According to r²SCAN, an O vacancy with added NH near the interface of HfO2 on Si(001) (0.3 Å into the amorphous HfO2 from interface 1, the upper (001) face of Si against HfO2) (remark: one site in one model; one charge is only metastable; the passivant doesn't stay bonded at the defect; the same calculation in HSE06 missed its lab check) has a transition level above valence band of Si (0/-2) of 1.22 eV.